Simulation summary

With DFT-r2SCAN, we obtain for a near-interface O vacancy with 2 N substituting for 2 adjacent O in model 2 of a-SiO$_{2}$ on a-InGaZnO$_{4}$ (0.5 Å into the amorphous InGaZnO4 from interface 2) (remark: one site in one model; a metastable level in HSE06; the glass itself may hold the carrier; involves a charge at which two N have bonded as N2 or its anion; the defect moves or rebonds away from this site; includes a wider rearrangement of the stack; an unsure charge correction; the same calculation in HSE06 missed its lab check) an E(+2/+1) − E$_{V}$, with E$_{V}$ of amorphous InGaZnO$_{4}$ of 1.34 eV.
Calculations on defect complex V_O + 2 F near the heterointerface of an amorphous HfO$_{2}$ film on amorphous InGaZnO$_{4}$ (2.0 Å into the amorphous InGaZnO4 from interface 2) with DFT-HSE06 (remark: one site in one model; the glass itself may hold the carrier; the defect moves or rebonds away from this site; involves a charge at which the stack's own anions bond to each other; this method missed its lab check) yield an E(+2/0) − E$_{V}$, with E$_{V}$ of amorphous InGaZnO$_{4}$ of 1.83 eV.